DFT results

Compound, Symmetry, Functional, Result
ZrVMn4, R3m, DFT (r2SCAN), imaginary part of the interband dielectric function at 0.5 eV 55; imaginary part of the interband dielectric function at 0.75 eV 33; imaginary part of the interband dielectric function at 1 eV 31; imaginary part of the interband dielectric function at 1.25 eV 28; imaginary part of the interband dielectric function at 1.5 eV 26; imaginary part of the interband dielectric function at 2 eV 28
Ca4Pt3Au, P4/mmm, DFT (r2SCAN), imaginary part of the interband dielectric function at 0.5 eV 19; imaginary part of the interband dielectric function at 0.75 eV 20; imaginary part of the interband dielectric function at 1 eV 35; imaginary part of the interband dielectric function at 1.25 eV 39; imaginary part of the interband dielectric function at 1.5 eV 32; imaginary part of the interband dielectric function at 2 eV 15
Sr2TlN, Cmcm, r²SCAN+rVV10, imaginary part of the interband dielectric function at 0.5 eV 21; imaginary part of the interband dielectric function at 0.75 eV 13; imaginary part of the interband dielectric function at 1 eV 7.3; imaginary part of the interband dielectric function at 1.25 eV 8.1; imaginary part of the interband dielectric function at 1.5 eV 12; imaginary part of the interband dielectric function at 2 eV 6.4
BaMg2AgAu4, R-3m, DFT (r2SCAN), imaginary part of the interband dielectric function at 3 eV 5.6; imaginary part of the interband dielectric function at 5 eV 3.4
SrAu3Ge, P4/nmm, DFT (r2SCAN), imaginary part of the interband dielectric function at 0.5 eV 24; imaginary part of the interband dielectric function at 0.75 eV 23; imaginary part of the interband dielectric function at 1 eV 28; imaginary part of the interband dielectric function at 1.25 eV 22; imaginary part of the interband dielectric function at 1.5 eV 20; imaginary part of the interband dielectric function at 2 eV 17
Cu5Si2S7, Cc, DFT (r2SCAN), imaginary part of the interband dielectric function at 3 eV 2.5; imaginary part of the interband dielectric function at 5 eV 7.7
Sr3Rh2Zn9, Immm, DFT (r2SCAN), imaginary part of the interband dielectric function at 0.5 eV 98; imaginary part of the interband dielectric function at 0.75 eV 52; imaginary part of the interband dielectric function at 1 eV 37; imaginary part of the interband dielectric function at 1.25 eV 26; imaginary part of the interband dielectric function at 1.5 eV 19; imaginary part of the interband dielectric function at 2 eV 14
ZrPd, Pmma, DFT (r2SCAN), imaginary part of the interband dielectric function at 0.5 eV 55; imaginary part of the interband dielectric function at 0.75 eV 45; imaginary part of the interband dielectric function at 1 eV 35; imaginary part of the interband dielectric function at 1.25 eV 31; imaginary part of the interband dielectric function at 1.5 eV 23; imaginary part of the interband dielectric function at 2 eV 12
CaRh3GaSi, P-6m2, DFT (r2SCAN), imaginary part of the interband dielectric function at 0.5 eV 20; imaginary part of the interband dielectric function at 0.75 eV 31; imaginary part of the interband dielectric function at 1 eV 36; imaginary part of the interband dielectric function at 1.25 eV 19; imaginary part of the interband dielectric function at 1.5 eV 20; imaginary part of the interband dielectric function at 2 eV 14
YbAu2, I4/mmm, DFT (r2SCAN), imaginary part of the interband dielectric function at 0.5 eV 48; imaginary part of the interband dielectric function at 0.75 eV 21; imaginary part of the interband dielectric function at 1 eV 18; imaginary part of the interband dielectric function at 1.25 eV 17; imaginary part of the interband dielectric function at 1.5 eV 21; imaginary part of the interband dielectric function at 2 eV 15
Ca4Pd2AgAu, R-3m, DFT (r2SCAN), imaginary part of the interband dielectric function at 3 eV 5.6; imaginary part of the interband dielectric function at 5 eV 5.0
PbTh2N2, I4/mmm, DFT (r2SCAN), imaginary part of the interband dielectric function at 3 eV 13; imaginary part of the interband dielectric function at 5 eV 7.4
SrRhPdP2, I-4m2, DFT (r2SCAN), imaginary part of the interband dielectric function at 0.5 eV 41; imaginary part of the interband dielectric function at 0.75 eV 32; imaginary part of the interband dielectric function at 1 eV 23; imaginary part of the interband dielectric function at 1.25 eV 18; imaginary part of the interband dielectric function at 1.5 eV 18; imaginary part of the interband dielectric function at 2 eV 12
LaGeSb, Cmcm, r²SCAN+rVV10, imaginary part of the interband dielectric function at 0.5 eV 33; imaginary part of the interband dielectric function at 0.75 eV 30; imaginary part of the interband dielectric function at 1 eV 24; imaginary part of the interband dielectric function at 1.25 eV 21; imaginary part of the interband dielectric function at 1.5 eV 14; imaginary part of the interband dielectric function at 2 eV 13
RhIrGa2, P4/mmm, DFT (r2SCAN), imaginary part of the interband dielectric function at 3 eV 13; imaginary part of the interband dielectric function at 5 eV 5.4
TaAu5, C2/m, DFT (r2SCAN), imaginary part of the interband dielectric function at 3 eV 13; imaginary part of the interband dielectric function at 5 eV 7.3
BaLaAu2, P21/m, DFT (r2SCAN), imaginary part of the interband dielectric function at 3 eV 6.4; imaginary part of the interband dielectric function at 5 eV 6.7
Mg5RhPt6, Immm, DFT (r2SCAN), imaginary part of the interband dielectric function at 0.5 eV 107; imaginary part of the interband dielectric function at 0.75 eV 73; imaginary part of the interband dielectric function at 1 eV 49; imaginary part of the interband dielectric function at 1.25 eV 42; imaginary part of the interband dielectric function at 1.5 eV 31; imaginary part of the interband dielectric function at 2 eV 21
Mg6AuGa2, P-62m, DFT (r2SCAN), imaginary part of the interband dielectric function at 0.5 eV 114; imaginary part of the interband dielectric function at 0.75 eV 67; imaginary part of the interband dielectric function at 1 eV 44; imaginary part of the interband dielectric function at 1.25 eV 39; imaginary part of the interband dielectric function at 1.5 eV 45; imaginary part of the interband dielectric function at 2 eV 25
Pd8Cu2In, C2/m, DFT (r2SCAN), imaginary part of the interband dielectric function at 3 eV 11; imaginary part of the interband dielectric function at 5 eV 5.6
SrCaPdSi3, Fmmm, DFT (r2SCAN), imaginary part of the interband dielectric function at 3 eV 10; imaginary part of the interband dielectric function at 5 eV 5.6
Pd5AuP, P4/mmm, DFT (r2SCAN), imaginary part of the interband dielectric function at 0.5 eV 50; imaginary part of the interband dielectric function at 0.75 eV 45; imaginary part of the interband dielectric function at 1 eV 32; imaginary part of the interband dielectric function at 1.25 eV 25; imaginary part of the interband dielectric function at 1.5 eV 22; imaginary part of the interband dielectric function at 2 eV 17
CrFe7, I4/mmm, DFT (r2SCAN), imaginary part of the interband dielectric function at 3 eV 18; imaginary part of the interband dielectric function at 5 eV 7.2
ScPt2Sn, Cmcm, DFT (r2SCAN), imaginary part of the interband dielectric function at 3 eV 13; imaginary part of the interband dielectric function at 5 eV 12